Relaxed structures from a DFT study of ZrCl4 adsorbed on GaAs(100)-(2×2), ending in As-S pairs

They can include metastable forms and reference structures, such as a clean host or a free molecule. Learned potentials proposed many of the starting structures, and made any amorphous part.

A slab (As36Cl4Ga32H4S4Zr), relaxed in r2SCAN+rVV10 with the first 36 atoms held:
81
Lattice="11.2952 0 0 0 11.2952 0 0 0 34" pbc="T T F"
H 3.928 4 5
H 10.191 4.471 5
H 9.575 9.648 5
H 4.544 10.119 5
As 6.583 0.917 6.046
As 1.889 1.906 6.046
As 0.935 6.565 6.046
As 7.536 7.554 6.046
As 3.643 3.648 6.442
As 10.476 4.823 6.442
As 9.291 9.296 6.442
As 4.828 10.471 6.442
Ga 2.82 0.202 7.57
Ga 5.652 2.622 7.57
Ga 0.201 2.829 7.589
Ga 2.623 5.642 7.589
Ga 8.467 5.849 7.57
Ga 0.004 8.27 7.57
Ga 5.848 8.477 7.589
Ga 8.271 11.29 7.589
As 9.883 1.412 8.9
As 7.059 4.236 8.859
As 4.236 7.059 8.9
As 1.412 9.883 8.859
As 4.236 1.412 9.121
As 9.883 7.059 9.121
As 1.412 4.236 9.159
As 7.059 9.883 9.159
Ga 0 0 10.432
Ga 5.648 0 10.432
Ga 2.824 2.824 10.432
Ga 8.471 2.824 10.432
Ga 0 5.648 10.432
Ga 5.648 5.648 10.432
Ga 2.824 8.471 10.432
Ga 8.471 8.471 10.432
As 1.455 1.359 11.845
As 7.017 1.463 11.844
As 4.298 4.182 11.838
As 9.824 4.291 11.842
As 7.104 7.009 11.846
As 1.366 7.114 11.849
As 9.948 9.826 11.846
As 4.172 9.935 11.842
Ga 8.495 0.001 13.092
Ga 11.273 2.821 13.093
Ga 2.847 5.648 13.087
Ga 5.627 8.471 13.093
Ga 5.659 2.839 13.411
Ga 8.463 5.637 13.419
Ga 0.014 8.485 13.433
Ga 2.807 11.277 13.419
As 9.876 1.419 14.436
As 1.42 4.234 14.402
As 4.237 7.054 14.435
As 7.054 9.891 14.401
As 4.238 1.407 14.884
As 7.064 4.234 14.92
As 9.882 7.063 14.916
As 1.409 9.886 14.952
Ga 2.563 2.871 16.043
Ga 11.17 0.235 16.089
Ga 8.57 2.6 16.091
Ga 0.231 5.528 16.055
Ga 5.603 5.913 16.066
Ga 2.944 8.243 16.082
Ga 8.239 8.6 16.064
Ga 5.872 11.196 16.064
S 10.416 3.707 17.223
S 3.693 4.774 17.207
S 4.775 9.361 17.224
S 9.33 10.43 17.233
As 7.675 0.782 17.594
As 0.765 2.063 17.596
As 2.027 6.433 17.594
As 6.425 7.722 17.596
Cl 4.096 1.601 18.696
Cl 6.892 4.386 18.709
Zr 4.859 3.63 19.67
Cl 3.405 5.149 20.684
Cl 5.777 2.689 21.591

A slab (As36Cl4Ga32H4S4Zr), relaxed in r2SCAN+rVV10 with the first 36 atoms held:
81
Lattice="11.2952 0 0 0 11.2952 0 0 0 34" pbc="T T F"
H 3.928 4 5
H 10.191 4.471 5
H 9.575 9.648 5
H 4.544 10.119 5
As 6.583 0.917 6.046
As 1.889 1.906 6.046
As 0.935 6.565 6.046
As 7.536 7.554 6.046
As 3.643 3.648 6.442
As 10.476 4.823 6.442
As 9.291 9.296 6.442
As 4.828 10.471 6.442
Ga 2.82 0.202 7.57
Ga 5.652 2.622 7.57
Ga 0.201 2.829 7.589
Ga 2.623 5.642 7.589
Ga 8.467 5.849 7.57
Ga 0.004 8.27 7.57
Ga 5.848 8.477 7.589
Ga 8.271 11.29 7.589
As 9.883 1.412 8.9
As 7.059 4.236 8.859
As 4.236 7.059 8.9
As 1.412 9.883 8.859
As 4.236 1.412 9.121
As 9.883 7.059 9.121
As 1.412 4.236 9.159
As 7.059 9.883 9.159
Ga 0 0 10.432
Ga 5.648 0 10.432
Ga 2.824 2.824 10.432
Ga 8.471 2.824 10.432
Ga 0 5.648 10.432
Ga 5.648 5.648 10.432
Ga 2.824 8.471 10.432
Ga 8.471 8.471 10.432
As 1.458 1.357 11.849
As 7.015 1.463 11.845
As 4.297 4.18 11.842
As 9.822 4.289 11.838
As 7.102 7.008 11.844
As 1.37 7.113 11.845
As 9.947 9.831 11.842
As 4.171 9.94 11.846
Ga 8.494 0.002 13.093
Ga 11.273 2.823 13.087
Ga 2.848 5.65 13.092
Ga 5.625 8.471 13.092
Ga 5.658 2.834 13.419
Ga 8.461 5.632 13.411
Ga 0.018 8.49 13.418
Ga 2.811 11.281 13.433
As 9.882 1.42 14.436
As 1.408 4.236 14.4
As 4.245 7.053 14.436
As 7.067 9.876 14.401
As 4.24 1.409 14.915
As 7.056 4.238 14.922
As 9.883 7.065 14.883
As 1.415 9.88 14.952
Ga 0.266 5.602 16.039
Ga 11.177 0.23 16.081
Ga 8.518 2.562 16.07
Ga 2.598 2.944 16.055
Ga 5.552 5.872 16.091
Ga 2.951 8.237 16.09
Ga 8.249 8.571 16.064
Ga 5.882 11.168 16.063
S 10.433 3.7 17.206
S 3.708 4.764 17.223
S 4.791 9.338 17.233
S 9.345 10.408 17.223
As 7.695 0.751 17.596
As 0.801 2.04 17.593
As 2.062 6.407 17.595
As 6.445 7.69 17.594
Cl 7.281 4.098 18.734
Cl 10.04 6.914 18.676
Zr 9.317 4.884 19.67
Cl 10.854 3.445 20.678
Cl 8.401 5.815 21.597

A slab (As36Cl4Ga32H4S4Zr), relaxed in r2SCAN+rVV10 with the first 36 atoms held:
81
Lattice="11.2952 0 0 0 11.2952 0 0 0 34" pbc="T T F"
H 3.928 4 5
H 10.191 4.471 5
H 9.575 9.648 5
H 4.544 10.119 5
As 6.583 0.917 6.046
As 1.889 1.906 6.046
As 0.935 6.565 6.046
As 7.536 7.554 6.046
As 3.643 3.648 6.442
As 10.476 4.823 6.442
As 9.291 9.296 6.442
As 4.828 10.471 6.442
Ga 2.82 0.202 7.57
Ga 5.652 2.622 7.57
Ga 0.201 2.829 7.589
Ga 2.623 5.642 7.589
Ga 8.467 5.849 7.57
Ga 0.004 8.27 7.57
Ga 5.848 8.477 7.589
Ga 8.271 11.29 7.589
As 9.883 1.412 8.9
As 7.059 4.236 8.859
As 4.236 7.059 8.9
As 1.412 9.883 8.859
As 4.236 1.412 9.121
As 9.883 7.059 9.121
As 1.412 4.236 9.159
As 7.059 9.883 9.159
Ga 0 0 10.432
Ga 5.648 0 10.432
Ga 2.824 2.824 10.432
Ga 8.471 2.824 10.432
Ga 0 5.648 10.432
Ga 5.648 5.648 10.432
Ga 2.824 8.471 10.432
Ga 8.471 8.471 10.432
As 1.458 1.358 11.847
As 7.014 1.463 11.84
As 4.301 4.178 11.843
As 9.821 4.29 11.845
As 7.104 7.007 11.847
As 1.369 7.113 11.84
As 9.95 9.826 11.843
As 4.17 9.941 11.846
Ga 11.275 2.819 13.091
Ga 2.849 5.653 13.082
Ga 5.625 8.471 13.09
Ga 8.489 11.293 13.082
Ga 5.662 2.828 13.422
Ga 8.459 5.633 13.425
Ga 0.023 8.484 13.422
Ga 2.807 11.285 13.433
As 9.872 1.412 14.426
As 1.411 4.247 14.391
As 4.231 7.064 14.43
As 7.055 9.889 14.396
As 4.247 1.403 14.915
As 7.057 4.226 14.933
As 9.892 7.062 14.897
As 1.421 9.873 14.951
Ga 2.654 2.986 16.028
Ga 8.243 8.575 16.036
Ga 11.132 0.168 16.054
Ga 8.571 2.587 16.083
Ga 0.236 5.548 16.057
Ga 5.545 5.875 16.062
Ga 2.952 8.234 16.107
Ga 5.884 11.167 16.083
S 10.401 3.725 17.206
S 3.7 4.782 17.238
S 4.828 9.3 17.242
S 9.328 10.409 17.239
As 0.764 2.07 17.427
As 7.686 0.772 17.601
As 2.038 6.42 17.599
As 6.472 7.66 17.566
Cl 2.729 0.179 18.714
Zr 1.367 1.509 20.208
Cl 10.399 0.959 20.428
Cl 1.774 3.805 20.4
Cl 2.317 0.663 22.175

A slab (As36Cl4Ga32H4S4Zr), relaxed in r2SCAN+rVV10 with the first 36 atoms held:
81
Lattice="11.2952 0 0 0 11.2952 0 0 0 34" pbc="T T F"
H 3.928 4 5
H 10.191 4.471 5
H 9.575 9.648 5
H 4.544 10.119 5
As 6.583 0.917 6.046
As 1.889 1.906 6.046
As 0.935 6.565 6.046
As 7.536 7.554 6.046
As 3.643 3.648 6.442
As 10.476 4.823 6.442
As 9.291 9.296 6.442
As 4.828 10.471 6.442
Ga 2.82 0.202 7.57
Ga 5.652 2.622 7.57
Ga 0.201 2.829 7.589
Ga 2.623 5.642 7.589
Ga 8.467 5.849 7.57
Ga 0.004 8.27 7.57
Ga 5.848 8.477 7.589
Ga 8.271 11.29 7.589
As 9.883 1.412 8.9
As 7.059 4.236 8.859
As 4.236 7.059 8.9
As 1.412 9.883 8.859
As 4.236 1.412 9.121
As 9.883 7.059 9.121
As 1.412 4.236 9.159
As 7.059 9.883 9.159
Ga 0 0 10.432
Ga 5.648 0 10.432
Ga 2.824 2.824 10.432
Ga 8.471 2.824 10.432
Ga 0 5.648 10.432
Ga 5.648 5.648 10.432
Ga 2.824 8.471 10.432
Ga 8.471 8.471 10.432
As 1.457 1.361 11.845
As 7.013 1.466 11.849
As 4.301 4.179 11.846
As 9.82 4.288 11.842
As 7.102 7.006 11.846
As 1.369 7.11 11.844
As 9.945 9.83 11.838
As 4.176 9.939 11.842
Ga 8.494 0.001 13.087
Ga 11.274 2.822 13.092
Ga 2.847 5.648 13.092
Ga 5.624 8.469 13.093
Ga 5.661 2.838 13.433
Ga 8.454 5.629 13.419
Ga 0.011 8.487 13.41
Ga 2.814 11.285 13.419
As 9.885 1.405 14.435
As 1.405 4.243 14.401
As 4.228 7.066 14.436
As 7.065 9.882 14.4
As 4.233 1.415 14.915
As 9.884 7.054 14.883
As 1.416 9.881 14.921
As 7.057 4.238 14.952
Ga 8.208 8.518 16.041
Ga 11.25 0.263 16.067
Ga 8.591 2.594 16.081
Ga 2.59 2.952 16.063
Ga 0.223 5.548 16.064
Ga 5.521 5.882 16.089
Ga 2.921 8.247 16.09
Ga 5.876 11.175 16.055
S 10.422 3.712 17.223
S 3.682 4.781 17.233
S 4.766 9.354 17.223
S 9.337 10.42 17.206
As 7.673 0.784 17.593
As 0.777 2.073 17.595
As 2.027 6.429 17.593
As 6.411 7.711 17.595
Cl 9.735 7.224 18.682
Cl 1.216 10.026 18.72
Zr 10.477 9.252 19.668
Cl 8.978 10.727 20.681
Cl 0.1 8.315 21.591
